Simulation summary

Within HSE06-D3(BJ)//r2SCAN+rVV10 with a CCSD(T) cluster correction, the reaction O-SiI3* + H2O → O-SiI2(OH)* + HI (co-reactant's ligand exchange; following O-H* + SiI4 → O-SiI3* + HI; the grafted Si is bonded to one O of the surface) on (101) face of α-cristobalite (SiO2) bearing 4.9 single silanols (≡Si–OH) per square nanometre (slab area 1.63 nm² per cell) (remark: r2SCAN+rVV10 missed its lab check on barriers) is found to have an E(TS) − E(adsorbed reactants) of 1.05 eV, a ΔE‡ relative to separated reactants of 0.34 eV and a reverse barrier height measured from the adsorbed product state of 1.25 eV.